Calculated properties

| compound | symmetry | functional | result |
|---|---|---|---|
| Sc4Ge2N | I4/mmm | DFT (r2SCAN) | bare Drude plasma energy 2.37 eV; position of the lowest plasmon resonance 15.06 eV; fraction of incident sunlight absorbed by an opaque specimen 55 %; luminous transmittance of a 10 nm thick film 29 %; spectral width of the hyperbolic regime 0.00 eV; mean imaginary part of the interband dielectric function from 800 to 2500 nm 18 |
| LaCuAl4Ge2 | R-3m | DFT (r2SCAN) | bare Drude plasma energy 3.32 eV; smallest principal Drude plasma energy ħω_p 2.06 eV; position of the lowest plasmon resonance 14.89 eV; fraction of incident sunlight absorbed by an opaque specimen 50 %; luminous transmittance of a 10 nm thick film 19 %; spectral width of the hyperbolic regime 0.20 eV |